Calculated properties

HSE06 predicts that Rb₂NaSc(BO₃)₂ [P-3m1] has a theoretical E_gap of 5.62 eV.
r2SCAN predicts that BaLaAgTe₃ [Cmcm] has a ΔE_f of -1.57 eV per atom.
r2SCAN+rVV10 predicts that Tl₂PbI₄ [Cmmm] has a ΔE_f of -0.69 eV per atom.
r2SCAN+rVV10 predicts that HgPt₂Te₂ [R-3m] has a ρ of 12.37 g cm⁻³, an energy above the convex hull of competing phases of 127 meV per atom, an E_coh of 3.80 eV per atom and a density of states at the Fermi level of 0.46 per eV per atom.
r2SCAN with independent particles and HSE06's gap, at long wavelengths gives indium monofluoride [Pbcm] a static birefringence Δn (IPA) of 0.332 and an independent-particle refractive index in the long-wavelength limit of 2.60.
HSE06, on the structure from r2SCAN+rVV10 predicts that NaSn₂Cl₅ [I4/mcm] has an ε_∞ (HSE06) of 4.14.
vdW-DF3-opt2 gives RhTeCl [C2/m] a ΔE_f of -0.60 eV per atom.
PBEsol, quasi-harmonic to first order gives Er₂AlGe₂ [P4/mbm] an average linear thermal expansion coefficient at 300 K (PBEsol) of 14.5 ppm/K, a PBEsol mean coefficient of linear thermal expansion (CLTE) between 300 and 1000 K of 15.3 ppm/K, an average Grüneisen parameter at 300 K (PBEsol) of 1.87 and a (∂P/∂T)_V at 300 K from PBEsol of 3.72 MPa/K.
r2SCAN gives BaThPd2P2 [P63/mmc] a −Re(ε)/Im(ε) at a wavelength of 532 nm of 0.00, a reflectivity at 532 nm of 46 %, a visible light transmission (VLT) at 10 nm film thickness of 24 % and a reflectance difference between polarizations at 532 nm of 5 points.
r2SCAN gives a (0001) slab of A-type lanthanum(III) oxide a surface energy σ of 0.80 J m⁻².
r2SCAN predicts that CaPbO₂ [P4/nmm] has a ΔE_f of -2.14 eV per atom.
r2SCAN predicts that Li₂MgH₄ [I4/mmm] has a ΔE_f of -0.35 eV per atom.
r2SCAN+rVV10 gives Ba₂AsCl [P6₃/mmc] a net spin moment of 0.00 Bohr magnetons per atom.
r2SCAN predicts that HfTiOs2 [Fm-3m] has a room-temperature resistivity of 5.7 μΩ cm.
PBEsol predicts that RaPdAs₂ [Cmcm] has a ξ_0 (clean limit) of 1074 nm, a twice the first moment of the Eliashberg function α²F(ω) of 85 meV², a London magnetic penetration depth of the defect-free crystal of 68 nm and an electron-phonon-coupling-weighted log-average phonon energy of 10.8 meV.
r2SCAN gives MgZr(CN₂)₃ [P6₃22] an average volume per atom of 13.7 Å³ per atom.
r2SCAN with independent particles and HSE06's gap predicts that MgBeSi2C3 [P63/mmc] (gap: HSE06, wavelength: 589, thickness: 500) has a spread of the absorption onset energy E_onset between polarisations of 0.59 eV, an absorption coefficient at 589 nm of 0.00 per μm, a theoretical maximum solar cell efficiency for a film 500 nm thick of 0.2 % and an IPA optical dielectric constant of 6.87.
r2SCAN predicts that Rb₃AgPdO₄ [C2/m] has a ΔE_f of -1.02 eV per atom.
r2SCAN predicts that Lu2IrHg [Fm-3m] has a net spin moment of 0.00 Bohr magnetons per atom.
r2SCAN+rVV10 gives TaSeF₃ [Cc] a ρ of 5.76 g cm⁻³, an energy above the convex hull of competing phases of 129 meV per atom and an E_coh of 5.36 eV per atom.
r2SCAN+rVV10 predicts that CsTaO3 [R3m] has a ΔE_f of -2.73 eV per atom.
r2SCAN+rVV10 predicts that Tl₃InCl₄ [P4mm] has a theoretical minimum direct band gap of 1.85 eV.
r2SCAN gives Lu2TcAg [P4/mmm] a room-temperature resistivity of 17.4 μΩ cm.
r2SCAN+rVV10 gives RbCuTe [Cmcm] a ρ of 4.17 g cm⁻³ and an E_coh of 3.12 eV per atom.